{"compound": "Mn3V2Ge3", "space_group": "P63/mcm, no. 193", "method": "DFT-r2SCAN", "magnetization M [Bohr magnetons per atom]": 1.24}
{"compound": "Nb3PaO10", "space_group": "P6mm, no. 183", "method": "r²SCAN+rVV10", "magnetization M [Bohr magnetons per atom]": 0.00}
{"compound": "GeWO4", "space_group": "Pna21, no. 33", "method": "r²SCANh", "magnetization M [Bohr magnetons per atom]": 0.00}
{"compound": "MoTl3F6", "space_group": "P21/c, no. 14", "method": "r²SCAN+U", "remark": "the magnetic order is undecided", "magnetization M [Bohr magnetons per atom]": 0.30}